Calculated properties

GGA-PBEsol gives La5YAs6 [C2/m] an E_form of -1.53 eV/atom.

PET-OMat-S (machine-learned potential) predicts that Ni1 Pt3 Sc4 Se14 [R-3m, #166] has an E_form of -0.84 eV/atom.

HSE gives S4 Sn1 V1 [P2_1/c, #14] (remark: doubtful: it includes the strain energy of another functional's geometry) an E_form of -0.52 eV/atom.

TM predicts that LaAg2Sn2 [I4/mmm] (remark: doubtful: it includes the strain energy of another functional's geometry) has an E_form of -0.51 eV/atom.

BLYP gives Ir1 Pt1 Zn1 Zr1 [I-4m2, #119] (remark: doubtful: it includes the strain energy of another functional's geometry) an E_form of -0.84 eV/atom.

LDA predicts that Bi1 La6 Se5 [C2/m, #12] (remark: doubtful: it includes the strain energy of another functional's geometry) has an E_form of -1.85 eV/atom.

r²SCAN predicts that Ge4 Hf2 Ta1 Ti1 V4 [Amm2, #38] has an E_form of -0.62 eV/atom.

MACE-MPA-0 (machine-learned potential) gives a sheet of HfSn4S9Se [Cm] (1 layer) (remark: doubtful: it includes the strain energy of another functional's geometry) an E_form of -0.58 eV/atom.

SOGGA gives Ag2 Au5 Pd2 [C2/m, #12] an E_form of -0.09 eV/atom.

HSE predicts that Hg2 Mg1 Se5 Zn2 [I-4m2, #119] has an E_form of -0.74 eV/atom.

GGA-PBEsol predicts that perovskite CaNbO3 has an E_form of -2.90 eV/atom.

LDA gives K2HfF6 [P-62m] an E_form of -3.78 eV/atom.

rev-vdW-DF2 gives a 2D sheet of stibnite (Sb2S3) (1 layer) an E_form of -0.26 eV/atom.

TM predicts that Cr3 Hf2 Ir1 [P6_3/mmc, #194] (remark: doubtful: it includes the strain energy of another functional's geometry) has an E_form of -0.34 eV/atom.

r2SCAN+D3(BJ) predicts that Mo2 S4 Te2 W1 [Cm, #8] has an E_form of -0.77 eV/atom.

GGA-PBEsol gives Cd1 Hg3 Te5 Zn1 [R3m, #160] an E_form of -0.23 eV/atom.